At the a collision-limit estimate on CCSD(T)//PBE0-D3(BJ) level, the gas-phase reaction Cu(hfac)(NMe3) → Cu(hfac) + NMe3 (hfac: hexafluoroacetylacetonato) (remark: not checked against measurements) shows a log10 k∞ (s⁻¹), upper bound, 200 °C of 0.2, a log10 k∞ (s⁻¹), upper bound, 300 °C of 3.4 and a log10 k∞ (s⁻¹), upper bound, 400 °C of 5.7.
According to a collision-limit estimate on CCSD(T)//PBE0-D3(BJ), the gas-phase reaction MoI3 → MoI2 + I (remark: not checked against measurements) has a log10 k∞ (s⁻¹), upper bound, 200 °C of -10.9, a log10 k∞ (s⁻¹), upper bound, 300 °C of -6.0 and a log10 k∞ (s⁻¹), upper bound, 400 °C of -2.6.
At the a collision-limit estimate on r2SCAN-D4//PBE0-D3(BJ) level, the gas-phase reaction TiCl(OMe)3 → TiCl(OMe)2 + OMe (remark: not checked against measurements) shows a log10 k∞ (s⁻¹), upper bound, 200 °C of -24.0, a log10 k∞ (s⁻¹), upper bound, 300 °C of -16.4 and a log10 k∞ (s⁻¹), upper bound, 400 °C of -11.0.
At the a collision-limit estimate on ωB97M(2)//PBE0-D3(BJ) level, the gas-phase reaction MgCl(OEt) → MgCl + OEt (remark: not checked against measurements) shows a log10 k∞ (s⁻¹), upper bound, 200 °C of -23.6, a log10 k∞ (s⁻¹), upper bound, 300 °C of -16.3 and a log10 k∞ (s⁻¹), upper bound, 400 °C of -11.1.
At the a collision-limit estimate on PBE0-D3(BJ) level, the gas-phase reaction Ge(tBu)Cl3 → GeCl3 + tBu (remark: not checked against measurements) shows a log10 k∞ (s⁻¹), upper bound, 200 °C of -11.0, a log10 k∞ (s⁻¹), upper bound, 300 °C of -5.4 and a log10 k∞ (s⁻¹), upper bound, 400 °C of -1.6.
At the a collision-limit estimate on CCSD(T)//PBE0-D3(BJ) level, the gas-phase reaction AuCl(vtms) → AuCl + SiMe3(vinyl) (vtms: vinyltrimethylsilane) (remark: not checked against measurements) shows a log10 k∞ (s⁻¹), upper bound, 200 °C of -5.1, a log10 k∞ (s⁻¹), upper bound, 300 °C of -1.0 and a log10 k∞ (s⁻¹), upper bound, 400 °C of 1.9.
At the a collision-limit estimate on ωB97M-V//PBE0-D3(BJ) level, the gas-phase reaction ScCp2(OtBu) → ScCp2 + OtBu (remark: not checked against measurements; unsure, as CCSD(T) disagrees) shows a log10 k∞ (s⁻¹), upper bound, 200 °C of -28.6, a log10 k∞ (s⁻¹), upper bound, 300 °C of -20.1 and a log10 k∞ (s⁻¹), upper bound, 400 °C of -14.2.
According to a collision-limit estimate on ωB97M-V//PBE0-D3(BJ), the gas-phase reaction ScCl2(NHMe) → ScCl2 + NHMe (remark: not checked against measurements) has a log10 k∞ (s⁻¹), upper bound, 200 °C of -24.2, a log10 k∞ (s⁻¹), upper bound, 300 °C of -16.7 and a log10 k∞ (s⁻¹), upper bound, 400 °C of -11.5.
According to a collision-limit estimate on CCSD(T)//PBE0-D3(BJ), the gas-phase reaction InMe2(SiMe3) → InMe2 + SiMe3 (remark: not checked against measurements) has a log10 k∞ (s⁻¹), upper bound, 200 °C of -10.3, a log10 k∞ (s⁻¹), upper bound, 300 °C of -5.3 and a log10 k∞ (s⁻¹), upper bound, 400 °C of -1.8.
At the a collision-limit estimate on ωB97M-V//PBE0-D3(BJ) level, the gas-phase reaction Pb(NEtMe)2 → Pb(NEtMe) + NEtMe (remark: not checked against measurements) shows a log10 k∞ (s⁻¹), upper bound, 200 °C of -0.5, a log10 k∞ (s⁻¹), upper bound, 300 °C of 3.1 and a log10 k∞ (s⁻¹), upper bound, 400 °C of 5.7.
At the a collision-limit estimate on CCSD(T)//PBE0-D3(BJ) level, the gas-phase reaction ZnEt2(NMe3) → ZnEt2 + NMe3 (remark: not checked against measurements) shows a log10 k∞ (s⁻¹), upper bound, 200 °C of 12.8.
At the a collision-limit estimate on r2SCAN-D4//PBE0-D3(BJ) level, the gas-phase reaction TaCl5(AsH3) → TaCl5 + AsH3 (remark: not checked against measurements; at the collision or kT/h limit) shows a log10 k∞ (s⁻¹), upper bound, 200 °C of 13.0 and a log10 k∞ (s⁻¹), upper bound, 300 °C of 13.1.